Calculated properties

Li₃SmBi₂S₆ (space group C2/m); DFT-HSE06 (remark: 4f levels left out); calculated band gap: 2.69 eV
NaBiCd₂Cl₈ (space group P2/m); r2SCAN+rVV10 shifted to the HSE06 gap; refractive index at long wavelengths: 1.94; electronic permittivity: 3.77; refractive index at 589 nm: 2.00; birefringence at long wavelengths: 0.031; birefringence at 589 nm: 0.029; Abbe number: 21
Y₃NiRh (space group P2₁/m); DFT-r2SCAN; nearest neighbours (Ni–Ni): 2.37 Å; nearest neighbours (Y–Rh): 2.88 Å
C₄H₄MnN₈O₂ (space group P2₁/c); r2SCAN+rVV10 shifted to the HSE06 gap; refractive index at long wavelengths: 2.15; electronic permittivity: 4.61; refractive index at 589 nm: 2.89; birefringence at long wavelengths: 0.766; birefringence at 589 nm: 2.146; onset of direct absorption at 1 per μm: 2.13 eV
La₄Al₂O₉ (space group P2₁/c); DFT-HSE06; calculated band gap: 5.71 eV
C₉H₂₄Al₂N₂ (space group P2/c); r2SCAN+rVV10 shifted to the HSE06 gap; refractive index at long wavelengths: 1.60; electronic permittivity: 2.56; refractive index at 589 nm: 1.62; birefringence at long wavelengths: 0.011; birefringence at 589 nm: 0.012; Abbe number: 53
Y₂PdAl₃ (space group P6₃/mmc); DFT-r2SCAN; volume: 19.5 Å³/atom
Dy₅Ga₃ (space group I4/mcm); DFT-r2SCAN; plasma frequency: 1.85 eV; rms Fermi velocity: 2.12 ×10⁵ m/s; resistivity times mean free path: 33.1 ×10⁻¹⁶ Ω m²; lowest plasma frequency: 1.44 eV; highest plasma frequency: 2.03 eV; resistivity times mean free path along best axis: 28.1 ×10⁻¹⁶ Ω m²